Computed values

Calculations on the gas-phase reaction SbH2(SMe) → SbH2 + SMe with PBE0-D3(BJ) yield a Sb-S distance to the leaving ligand in the reactant of 2.409 Å, a total Wiberg-Mayer bond order to the leaving ligand of 0.98, a relaxed force constant of the bond that breaks of 186 N/m, a Bader charge on the leaving ligand in the reactant of -0.38 e and an electronic dissociation energy to unrelaxed fragments of 247 kJ/mol.
With PBE0-D3(BJ), we obtain for the gas-phase reaction SbCl2(SMe) → SbCl2 + SMe a Sb-S distance to the leaving ligand in the reactant of 2.390 Å, a total Wiberg-Mayer bond order to the leaving ligand of 1.01, a relaxed force constant of the bond that breaks of 191 N/m, a Bader charge on the leaving ligand in the reactant of -0.33 e and an electronic dissociation energy to unrelaxed fragments of 259 kJ/mol.